Simulation summary

Calculations on trigonal In2GaSb2As [P3m1] with DFT-PBEsol yield an elastic constant C44 of 21.32 GPa, a Poisson's ratio (Voigt–Reuss–Hill average) of 0.290, an empirical Vickers hardness estimate of 3.601 GPa, a longitudinal sound speed in the polycrystalline material of 3.789 km s⁻¹, a polycrystalline transverse sound velocity of 2.061 km s⁻¹ and a Debye characteristic temperature from elastic data of 219.2 K. With rev-vdW-DF2, we obtain for tetragonal CsC2 [I4/mmm] an average volume per atom of 28.5 A^3/atom. With DFT (LDA), we obtain for tetragonal Rb2TeO4 [I-42m] an effective mass of electrons of 0.72 m₀. With PET-MAD-S 1.6 (machine-learned potential), we obtain for rhombohedral PdSnF6 [R-3] (biaxially strained by +1.5% in the (0001) plane) an elastic strain energy of 0.513 meV/atom and a mean in-plane stress (negative in compression) of 0.360 GPa. Calculations on tetragonal Rb2Ca2H4ClF [I4/mmm] with DFT (LDA) yield an average volume per atom of 18.6 A^3/atom. With MS-PBEl, we obtain for rhombohedral In3Ga2Al2As7 [R3m] a calculated band gap of 0.39 eV. Calculations on tetragonal K3H2F [I4/mmm] with evGW0@r2SCAN yield a calculated band gap of 7.45 eV. Calculations on orthorhombic V5Mo3 [Cmmm] with DFT (r2SCAN) yield a unit cell dimension a of 8.410 Å, a unit-cell parameter b of 8.795 Å, a unit-cell edge length c of 3.048 Å, a density of 7.992 g/cm^3 and a mean distance to the closest neighbouring atom of 2.593 Å. Calculations on tetragonal ordered Mg0.25Cd0.5Hg0.25Te [P-42m] with DFT (r2SCAN) yield an average volume per atom of 34.9 A^3/atom. Calculations on zinc-blende GaBi with PET-OMAD-S (machine-learned potential) yield a VRH shear modulus G of 15.28 GPa, a Young's modulus E in the Hill approximation of 40.56 GPa, an elastic constant C11 of 50.92 GPa, an elastic constant C12 of 33.29 GPa, an elastic constant C44 of 22.08 GPa and a maximum phonon frequency at Γ (simulation cell) of 174.2 1/cm. With hybrid DFT (HSE06), we obtain for cubic AgZnSn [F-43m] a ΔEf of 0.09 eV per atom. With r2SCAN+D4, we obtain for monoclinic ordered K3AgI0.5Br1.5 [C2] (remark: doubtful) a directional harmonic mean hole mass ⟨1/mh*⟩⁻¹ of 1.739 m₀. With r2SCAN+SOC, we obtain for Ag2CdGeTe4 [I-42m] (remark: doubtful: it includes the strain energy of another functional's geometry) a ΔEf of -0.20 eV per atom. Calculations on SnGe2C [R3m] with HSEsol yield a lowest zone-center optical phonon frequency (negative if imaginary) of 78.85 1/cm. With DFT-PBEsol, we obtain for orthorhombic Rb2CaBrClI2 [Immm] (remark: doubtful: the cell and its end members may not have kept one structure) a formation energy referenced to the I4/mmm phases of Rb2CaCl2I2 and Rb2CaBr2I2 of 0.805 meV/atom. With hybrid DFT (HSE06), we obtain for MgAl2O4 spinel [Fd-3m] (-1% uniaxial strain along [110]) a calculated band gap of 7.19 eV. Calculations on TaZr2Se6 [P-3m1] with r2SCAN+rVV10 yield a mean density of states in a window of roughly ±0.2 eV centred on EF of 0.318 states/eV per atom. Calculations on Ca2YS3 [P-3m1] with DFT-PBEsol (remark: without LO-TO splitting) yield a highest optical phonon frequency at Γ of 307 1/cm. Calculations on Sr2ZnO2Cl2 [C2/m] with DFT (r2SCAN) yield a directional harmonic mean hole mass ⟨1/mh*⟩⁻¹ of 2.359 m₀. With AM05, we obtain for triclinic CsHgBiBr3Cl3 [P1] a ΔEf of -1.15 eV per atom. Calculations on rhombohedral Bi2Sn3Sb6 [R3m] with DFT (r2SCAN) yield a mean density of states in a window of roughly ±0.4 eV centred on EF of 0.360 states/eV per atom. With DFT-PBEsol, we obtain for rhombohedral Be3ZnS3Te [R3m] a Debye characteristic temperature from elastic data of 452.2 K. With MACE-MPA-0 (machine-learned potential), we obtain for tetragonal In3SbSe2 [I4/mmm] (+2.4% [110] uniaxial strain) an average volume per atom of 27.3 A^3/atom. Calculations on tetragonal ordered Sn0.5Si0.5As [I-42d] with hybrid DFT (HSE06) yield a calculated band gap of 0.00 eV. With DFT (LDA), we obtain for C54 TiGe2 a mean density of states in a window of roughly ±0.2 eV centred on EF of 0.374 states/eV per atom. With SCAN, we obtain for SnGeP2 [I-42d] a mean density of states in a window of roughly ±0.2 eV centred on EF of 0.214 states/eV per atom. Calculations on CuHg2BS4 [I-4] with DFT (LDA) yield an average volume per atom of 18.3 A^3/atom. With DFT (r2SCAN), we obtain for rhombohedral BaPH [R3m] a ΔEf of -0.91 eV per atom. With LDA (VWN), we obtain for rhombohedral ZnSiN2 [R3m] a calculated smallest direct gap of 0.866 eV. Calculations on cubic YPdAs [F-43m] with hybrid DFT (HSE06) yield a ΔEf of -1.35 eV per atom. Calculations on rhombohedral ordered PbS0.2Se0.6Te0.2 [R3m] with DFT (LDA) (remark: doubtful) yield an effective mass of electrons of 0.11 m₀. Experimentally, unstrained ZnS (2H, P63mc) has a band gap of 3.89 eV. Calculations on wurtzite ZnS [P63mc] (-1.5% uniaxial strain along [1-100]) with hybrid DFT (HSE06) yield a calculated band gap of 3.41 eV.